With HSE06, we obtain for an O vacancy near the interface of amorphous Al2O3 on bixbyite In2O3(001) (0.0 Å into the bixbyite In2O3 from interface 1, at a site bonded to 1 Al + 2 In) (remark: one site in one model; shallow levels aren't counted) a ground-state defect charge q for ε_F at the valence-band maximum of In2O3 (bixbyite) of 2 e and a charge state of lowest formation energy with E_F at the CBM of In2O3 in the bixbyite structure of 0.00 e.